| Formula | System | Theory | Mean Z*⊥(N), perpendicular to c [e] | Mean Z*33 of N (3 ∥ c) [e] |
|---|---|---|---|---|
| GaN (wurtzite), Zn content 16.7% and Ti content 16.7% of cation sites | (0001)-oriented film at -2% biaxial strain, single Ga32Zn8Ti8N48 special quasirandom structure | r²SCAN+rVV10 | -2.73 | -2.89 |
| GaN (wurtzite), Mg content 8.33% and Sn content 8.33% of cation sites | σ = 0, single SQS configuration, Ga40Mg4Sn4N48 | r²SCAN+rVV10 | -2.63 | -2.77 |
| wurtzite Ga0.75Sc0.25N with 8.33% Y on the cation sublattice | σ = 0, single SQS configuration, Ga32Sc12Y4N48 | r²SCAN+rVV10 | -2.84 | -2.99 |
| wurtzite Al0.75Sc0.25N with Gd on 12.5% of the cation sites | stress-free, one quasi-random Al30Sc12Gd6N48 cell | r²SCAN+rVV10 | -2.81 | -2.99 |
| wurtzite Al0.67Sc0.33N with 16.7% In on the cation sublattice | σ = 0, single SQS configuration, Al24Sc16In8N48 | r²SCAN+rVV10 | -2.79 | -2.95 |
| GaN (wurtzite), Mg content 8.33% and Ge content 8.33% of cation sites | σ = 0, single SQS configuration, Ga40Mg4Ge4N48 | r²SCAN+rVV10 | -2.61 | -2.73 |
| wurtzite AlN with In on 4.17% of the cation sites and Gd on 4.17% of the cation sites | stress-free, one quasi-random Al44In2Gd2N48 cell | r²SCAN+rVV10 | -2.58 | -2.73 |
| wurtzite Al0.67Sc0.33N with 4.17% La on the cation sublattice | σ = 0, single SQS configuration, Al30Sc16La2N48 | r²SCAN+rVV10 | -2.83 | -2.97 |